Simulation summary

aqueous-phase association [B(H2PO4)(OH)2] + H3PO4 ⇌ [B(H2PO4)2(OH)(H2O)], ligand, in any protonation state: phosphate by ωB97M-V/C-PCM//B3LYP-D4 with no outer waters (remark: not checked against measurements, and ωB97M-V/SMD's mean absolute error on binding constants is 9.3 log units) → base-10 logarithm of the equilibrium constant at 25 °C -1.3
uncovered (0001) face of titanium, C atom (in C5H7O; bonded to 2 C and O, and to 2 Ti of the surface) of reacted acetylacetone (enol) (split into C5H7O (on Ti), O (on Ti) and H (on Ti)), adsorbed at an areal density of 0.84/nm² by RPBE ΔSCF on r2SCAN+rVV10 geometries (remark: its lab check passed, but had no case like this; other products may be lower) → C 1s binding energy (referenced to the Fermi level, calibrated to one measured line) 285.46 eV
bilayer of GaSe-type GaInSe2 (Se-In-Ga-Se from the bottom) on GaSe-type GaInSe2 (Se-Ga-In-Se from the bottom) in AbbA BccB stacking, stacking notation starts at the bottom, capitals mark anions by HSE06 on r2SCAN+rVV10 geometries (remark: not checked against measurements) → valence-band maximum (VBM) energy referenced to the upper vacuum level, at a fraction 0.18 of the path from Γ to K -5.973 eV, share of the VBM partial charge density in layer 1 from the bottom 50 %, share of the VBM partial charge density in layer 2 from the bottom 50 %, conduction band minimum at Γ relative to the top vacuum level -4.043 eV, projected weight of the lowest-energy conduction band state on layer 1 from the bottom 50 %, projected weight of the lowest-energy conduction band state on layer 2 from the bottom 50 %
amorphous oxide of In and Ga in the atomic ratio 1:1, H atom (neighbours In at 1.85 Å (which has 4 O), Ga at 2.07 Å (4 O); nearest O at 2.63 and 2.65 Å) at an O vacancy holding one H (charge +1; as H on metal; the missing O was bonded to 2 In and 2 Ga; nearest metals Ga at 2.1 Å, In at 2.2 Å, Ga at 2.4 Å, In at 2.9 Å and In at 3.4 Å) by HSE06 on r2SCAN geometries (remark: such values missed their lab check, which had only other elements; a learned potential made the glass; the structure isn't a minimum in HSE06) → electric quadrupole coupling constant C_Q of the ²H nucleus 0.046 MHz, EFG asymmetry parameter η 0.27
GeSe in the amorphous state, reaction Ge-Se + HF → Ge-F + H-Se of one molecule with one Ge-Se bond, at one 2.37 Å bond picked for a low transition state, with the attacked Ge bonded to 2 Se and 2 Ge, and the leaving Se to 2 Ge at an angle of 113° to the bond, in the product by r2SCAN+rVV10 (remark: a learned potential made the glass; the attacked bond doesn't fully break) → net Bader charge of the germanium atom under attack 0.81 e, net Bader charge on the departing Se -0.19 e, q_Bader(F of the molecule) -0.79 e, AIM charge on the hydrogen atom being transferred -0.01 e
amorphous oxide of Ga and Zn in the atomic ratio 2:1, Ga atom (with a share of the trapped electrons; neighbours O at 1.85, 1.85 and 2.19 Å; nearest metal Zn at 2.39 Å; 2.82 Å from the defect) at interstitial H (charge -1; as a hydroxyl; nearest metals Ga at 2.5 Å, Zn at 2.5 Å, Ga at 2.5 Å, Ga at 2.7 Å and Ga at 2.8 Å) by r2SCAN meta-GGA (remark: such values missed their lab check; a learned potential made the glass; metals trap two of the electrons) → C_Q(⁷¹Ga) 43.1 MHz, EFG asymmetry parameter η 0.55
pseudomorphic Si on Si0.75Ge0.25(001), Si atom (bonded to 4 Si at 2.36 to 2.37 Å; 2.9 Å from the defect's centre; 2.0 Å into the Si from the interface) at interstitial H (charge -1; 1.9 Å into the Si from the interface) in a stack by r2SCAN ΔSCF on HSE06 geometries (remark: atoms' shifts narrowly missed their lab check; one small model of the interface; the frozen core made Si's shifts 12% too large in test molecules) → EB(Si 2p, with defect) − EB(Si 2p, same atom without defect) -0.29 eV
SiCl4* dissociation into SiCl3* and Cl* on Si-terminated Mo3Si(110) with 8.9 preadsorbed C atoms per nm², supercell area of 1.35 nm² by rev-vdW-DF2 (remark: not checked against measurements; the surface itself rearranges; an adsorbed state may be short-lived; may include a further rebuilding of the surface) → reaction energy with each species adsorbed separately -1.21 eV